Calculated properties

Q: What does DFT (r2SCAN) give for TiCrGaC in P-6m2?
A: The mean local plus induced spin moment per Cr atom is 1.72 μ_B.

Task: estimate the DFT (r2SCAN) result for aragonite-type NdBO3.
Answer: formation enthalpy -3.3 eV/atom